Simulation summary

PBE+D3(BJ) run on TiSnS2Se2 (space group P2/m) finished: electronic DOS in a window of about ±0.2 eV centered on the Fermi energy = 0.252 states/eV per atom